Simulation summary

GeNO2Y (space group I2_12_12_1) / MACE-MPA-0 (machine-learned potential) (remark: without LO-TO splitting) / highest optical phonon frequency at Γ: 803 cm⁻¹